Calculated properties

At the HSE06 ΔSCF on r2SCAN geometries level, a Zn atom (neighbours O at 1.95, 1.96, 1.99 and 1.99 Å; nearest metal Zn at 2.91 Å) in amorphous In-Zn-O with In:Zn = 1:2 (non-defective cell, melt-quench realization 7) (remark: not checked against measurements; a learned potential made the glass) shows a ΔBE(Zn 2p) relative to the Zn mean in the defect-free film of -0.16 eV.
At the LAK ΔSCF on r2SCAN geometries level, a Zn atom (with a share of the trapped electrons; neighbours O at 1.98, 1.98 and 2.18 Å; nearest metal In at 2.58 Å; 1.77 Å from the defect) at an O vacancy (charge 0; the missing O was bonded to 3 In and 1 Zn; nearest metals Zn at 1.8 Å, In at 1.8 Å, In at 2.5 Å, In at 2.7 Å and Zn at 3.8 Å) in amorphous In-Zn-O with In:Zn = 2:1 (remark: not checked against measurements; a learned potential made the glass) shows a ΔBE(Zn 2p) relative to the Zn mean in the defect-free film of 0.07 eV.